First-principles data

According to PBEsol, Ti2GaB3 (Imm2) has an E_f of -0.61 eV per atom.
According to HSE06, In2B3As2Sb3 (R3m) has an E_f of 0.24 eV per atom.